DFT results

## beta-silicon nitride, interstitial Au (Au$_{\mathrm{i}}$), charge -2, spin 1/2, about Cs symmetry, nucleus: Si with 4 N at 1.78 to 1.89 Å and 1 Si at 2.47 Å, with the most spin, mean of 2 alike
HSE results
remark: this charge is never the stable one
atomic spin population (Voronoi partitioning): 0.225 electrons
N$_s$↑ − N$_s$↓ in the atom's PAW sphere: 0.023 electrons
p contribution to the site's PAW-sphere spin magnetisation: 0.058 electrons
atomic d spin population ρ$_d$ (PAW sphere): 0.031 electrons

## 4H-silicon carbide, vacancy–F defect pair (V$_{\mathrm{Si}}$–F$_{\mathrm{C}}$), 4H polytype, charge +2, spin 3/2, on the hexagonal site of Si and the quasi-cubic site of C, about Cs symmetry, nucleus: Si with 4 C at 1.84 to 1.89 Å, 1.84 Å from the atom with the most spin, mean of 4 alike
r2SCAN on HSE06 geometries results
remark: a state with opposed spins is lower; not HSE06's ground state
atomic spin population (Voronoi partitioning): 0.008 electrons

## silicon-I, Ni on a lattice site (Ni$_{\mathrm{Si}}$), charge -2, spin 1, about C3v symmetry, nucleus: Si with 4 Si at 2.36 to 2.37 Å, 3.8 Å from the atom with the most spin, mean of 6 alike
HSE results
atomic spin population (Voronoi partitioning): 0.032 electrons
N$_s$↑ − N$_s$↓ in the atom's PAW sphere: 0.003 electrons
p contribution to the site's PAW-sphere spin magnetisation: 0.006 electrons
atomic d spin population ρ$_d$ (PAW sphere): 0.003 electrons

## HfO2 (space group Pca21), vacancy of O, charge -1, spin 1/2, on the O site with 4 Hf at a mean 2.18 Å, about C1 symmetry, nucleus: Hf with 6 O at 2.04 to 2.23 Å, 3.38 Å from the atom with the most spin
HSE results
remark: the electron may be partly the host's own
atomic spin population (Voronoi partitioning): 0.129 electrons
N$_s$↑ − N$_s$↓ in the atom's PAW sphere: 0.002 electrons
p contribution to the site's PAW-sphere spin magnetisation: 0.003 electrons
atomic d spin population ρ$_d$ (PAW sphere): 0.072 electrons

## α-quartz SiO2 (space group P3221), Al on Si's site next to As on Si's site, charge +1, spin 1/2, about C1 symmetry, nucleus: Al with 4 O at 1.68 to 1.81 Å, part of the defect, 1.81 Å from the atom with the most spin
PBEsol on HSE06 geometries results
remark: HSE06, which gave the structure, may spread the hole too far
atomic spin population (Voronoi partitioning): -0.008 electrons

## zinc-blende SiGe (space group F-43m), vacancy of Ge next to interstitial F, an ordered alloy, charge -2, spin 1/2, about Cs symmetry, nucleus: Si with 4 Ge at 2.39 to 2.41 Å, 2.39 Å from the atom with the most spin, mean of 2 alike
DD-PBE0 on HSE06 geometries results
atomic spin population (Voronoi partitioning): 0.030 electrons